Calculated properties

| Formula | System | Theory | Remark | Result |
|---|---|---|---|---|
| TiN(100) (clean surface) | reaction [C3H7O]* + Ru(tmm)(CO)3 → [C3H7O]Ru(tmm)(CO)2* + CO (Ru(tmm)(CO)3 = tricarbonyl(trimethylenemethane)ruthenium) at a full inhibitor layer of isopropanol (bound by iPrOH → C3H7O* + ½ H2; 5.0 per nm²), less one molecule per cell,, surface cell area 1.78 nm², p = 10 Pa | transition-state theory on r²SCAN+rVV10 | not checked against measurements; from a constrained structure, not a true saddle; its electronic state is in doubt; other bonds change too; with estimated vibrations | log10(A / s⁻¹) for the reaction from the adsorbed state at 250 °C 11.3; lg(k/s⁻¹) for the reaction starting from the adsorbed state, 250 °C -22.1 |
| bare Cu(111) | reaction [C6H6N]* + SiH2(NEt2)2 → NEt2* + [C6H6N]SiH2(NEt2) (SiH2(NEt2)2 = bis(diethylamino)silane) at a full inhibitor layer of aniline (bound by aniline → C6H6N* + ½ H2; 5.4 per nm²), 1.48 nm² cell, gas at 10 Pa | transition-state theory on r²SCAN+rVV10 | not checked against measurements; a higher saddle may lie on the way; a surface atom is drawn up, over an unknown barrier; an unconfirmed saddle; the top may be a constrained point on the way into the layer; with estimated vibrations | log10(A / s⁻¹) for the reaction from the adsorbed state at 250 °C 12.2; lg(k/s⁻¹) for the reaction starting from the adsorbed state, 250 °C -15.5 |
| clean (110) facet of W | reaction [C4H9S]* + Mo(MeCp)(CO)2(NO) → MeCp* + [C4H9S]Mo(CO)2(NO) (Mo(MeCp)(CO)2(NO) = dicarbonyl(methylcyclopentadienyl)(nitrosyl)molybdenum) at a full inhibitor layer of butanethiol (bound by BuSH → C4H9S* + ½ H2; 6.1 per nm²), surface cell area 1.48 nm², p = 10 Pa | transition-state theory on r²SCAN+rVV10 | not checked against measurements; a structure isn't fully relaxed; an inhibitor lifts off the surface, over an unknown barrier; from a constrained structure, not a true saddle; includes a rearrangement of the surface; other bonds change too; the top may be a constrained point on the way into the layer; with estimated vibrations | log10(A / s⁻¹) for the reaction from the adsorbed state at 250 °C 8.9; lg(k/s⁻¹) for the reaction starting from the adsorbed state, 250 °C -36.3 |
| amorphous HfO2 with 6.7 OH per nm² | reaction HfCl4 → HfCl3* + Cl* at a full inhibitor layer of 1-hexyne (bound by BuCCH + OH* → C6H9* + H2O; 5.0 per nm²), less one molecule per cell,, 1.19 nm² cell, gas at 10 Pa | transition-state theory on r²SCAN+rVV10 | not checked against measurements; from a constrained structure, not a true saddle; one patch of a glass that a learned potential made; the top may be a constrained point on the way into the layer; with estimated vibrations | log10(A / s⁻¹) for the reaction from the adsorbed state at 250 °C 12.1; lg(k/s⁻¹) for the reaction starting from the adsorbed state, 250 °C 8.2 |
| clean (0001) facet of Ru | reaction Hf(NMe2)4 → Hf(NMe2)3* + NMe2* (Hf(NMe2)4 = tetrakis(dimethylamido)hafnium) at a full inhibitor layer of 1,3-diisopropylimidazol-2-ylidene (bound by IiPr → C9H15N2* + ½ H2; 1.9 per nm²), surface cell area 1.57 nm², p = 10 Pa | transition-state theory on r²SCAN+rVV10 | not checked against measurements; from a constrained structure, not a true saddle; with estimated vibrations | log10(A / s⁻¹) for the reaction from the adsorbed state at 250 °C 8.6; lg(k/s⁻¹) for the reaction starting from the adsorbed state, 250 °C -35.1 |
| bare Mo(110) | reaction Mo(CO)6 → Mo(CO)6* (between the inhibitors) at a full inhibitor layer of (dimethylamino)trimethylsilane (bound by SiMe3(NMe2) → SiC5H14N* + ½ H2; 2.0 per nm²), 1.54 nm² cell, gas at 10 Pa | transition-state theory on r²SCAN+rVV10 | not checked against measurements; from a constrained structure, not a true saddle; its electronic state is in doubt; the inhibitors move aside, over an unknown barrier; the top may be a constrained point on the way into the layer; with estimated vibrations | log10(A / s⁻¹) for the reaction from the adsorbed state at 250 °C 9.4; lg(k/s⁻¹) for the reaction starting from the adsorbed state, 250 °C 5.1 |
| amorphous SiO2 with 4.1 OH per nm² | reaction O-[C3H9Si]* + SiH2I2 → O-SiH2I* + [C3H9Si]I at a full inhibitor layer of (dimethylamino)trimethylsilane (bound by SiMe3(NMe2) + H* → SiC3H9* + C2H7N; 2.8 per nm²), 1.45 nm² cell, gas at 10 Pa | transition-state theory on r²SCAN+rVV10 | not checked against measurements; one patch of a glass that a learned potential made; the slab has a lower form; with estimated vibrations | log10(A / s⁻¹) for the reaction from the adsorbed state at 400 °C 12.0; lg(k/s⁻¹) for the reaction starting from the adsorbed state, 400 °C -5.1 |